Calculated properties

[r2SCAN+rVV10] Cs2NaYBr6 (space group I4/m): E_f = -2.11 eV per atom
[r2SCAN+D4] C7H5N3S2 (space group P1): ρ_calc = 1.44 g/cm^3, energy relative to the most stable decomposition products = 355 meV per atom
[DFT (PBE)] RbGd2CuS4 (space group Cmcm): highest magnetic moment on any atom = 6.86 μB, magnetisation μ0M = 0.00 T, energy of the lowest non-ferromagnetic order relative to the ferromagnetic state = -8 meV per magnetic atom
[r2SCAN+D4] (C4H8O2)(C2Cl2) (space group C2/m): ρ_calc = 1.49 g/cm^3, energy relative to the most stable decomposition products = 433 meV per atom
[r2SCAN+rVV10] TlTaBr6 (space group F-43m): E_f = -1.02 eV per atom
[HSE06 hybrid DFT] PdVO3 (space group Cmcm): calculated smallest direct band-gap energy Eg,dir = 2.36 eV
[r2SCAN meta-GGA] CuFeO2 (space group Pna2_1): E_f = -1.15 eV per atom; vs experimental value: CuFeO2 (R-3m): formation enthalpy = -1.329 eV/atom (298 K)
[r2SCAN meta-GGA] MgIn2F4 (space group I4/mmm): magnetization M = 0.00 Bohr magnetons per atom
[r2SCAN+rVV10] B3O4Cl (space group P21): inter-chain binding energy per unit length = 121 meV/Å, interchain Eb (no vdW correction) = 53 meV/Å
[DFT (PBE)] NaPt4B4 (space group I4/m): E_f = -0.20 eV per atom
[r2SCAN+U] CuCrF6 (space group P2_1/c): E_f = -2.37 eV per atom
[r2SCAN meta-GGA] GaPO4 (space group I-4): ρ_calc = 3.06 g/cm^3, energy relative to the most stable decomposition products = 7 meV per atom, cohesive energy per atom = 5.24 eV per atom; vs experimental value: GaPO4 (P3121): density = 3570 kg/m³, or 3.57 g/cm³
[r2SCAN+U] LuCrF5 (space group P4/m): magnetization M = 0.00 Bohr magnetons per atom
[r2SCAN+U+rVV10] RbNiCl3 (space group P6_3/mmc): ρ_calc = 3.44 g/cm^3, energy relative to the most stable decomposition products = -34 meV per atom
[r2SCAN+U] NaLaVO4 (space group Cmcm): calculated band-gap energy = 0.93 eV
[HSE06 hybrid DFT] Mg2ZnWO6 (space group R3): E_f = -2.29 eV per atom
[DFT (PBE)] Li2Mn5F12 (space group C2/m): energy relative to the most stable decomposition products = 47 meV per atom
[DFT (PBE)] Li4GeO4 (space group Cmcm): ρ_calc = 3.07 g/cm^3, cohesive energy per atom = 4.50 eV per atom
[r2SCAN meta-GGA] Ba3Nb4O12 (space group P4/mmm): E_f = -3.11 eV per atom
[r2SCAN+U] RbKMnF6 (space group F-43m): ρ_calc = 3.39 g/cm^3, energy relative to the most stable decomposition products = 7 meV per atom
[r2SCAN+U] LiVOF3 (space group P2_1): average volume per atom = 11.6 Å^3/atom
[a learned potential, which relaxed it where DFT didn't] NiMoO4 (space group I4_1md): V (MLIP-relaxed) = 10.63 Å^3/atom, formation energy of the structure optimised solely with a machine-learnt potential = -1.710 eV per atom, energy above hull (E_hull) from relaxation with only a machine learning interatomic potential = 82 meV per atom
[r2SCAN+rVV10] UO2Cl (space group Cmmm): calculated band-gap energy = 1.27 eV
[DFT (PBE)] ErAlO3 (space group Pnma): incompressibility = 196 GPa
[DFT (PBE)] Na2MnCl4 (space group Fd-3m): magnetization M = 0.00 Bohr magnetons per atom
[r2SCAN+U] CdZnV4O8 (space group I-4): highest magnetic moment on any atom = 1.53 μB, magnetisation μ0M = 0.00 T, energy of the lowest non-ferromagnetic order relative to the ferromagnetic state = -13 meV per magnetic atom
[DFT (PBE)] NiMnFe2O6 (space group R3): ρ_calc = 5.44 g/cm^3, energy relative to the most stable decomposition products = 42 meV per atom, cohesive energy per atom = 4.99 eV per atom
[r2SCAN meta-GGA] CeNb3O9 (space group Cmmm) (remark: the magnetic order is undecided): magnetization M = 0.00 Bohr magnetons per atom
[r2SCAN meta-GGA] CsLiCdTe2 (space group I-4m2): magnetization M = 0.00 Bohr magnetons per atom
[r2SCAN meta-GGA] G-phase Nb6Co16Ge7: highest magnetic moment on any atom = 1.38 μB, magnetisation μ0M = 0.00 T, abs((N_↑ − N_↓)/(N_↑ + N_↓)) at EF = 0.0 %, energy of the lowest non-ferromagnetic order relative to the ferromagnetic state = -39 meV per magnetic atom
[HSE06+D3] Nb3SBr7 (space group P3m1): average volume per atom = 23.9 Å^3/atom
[r2SCAN+rVV10] K2SnI6 (space group Fm-3m): magnetization M = 0.00 Bohr magnetons per atom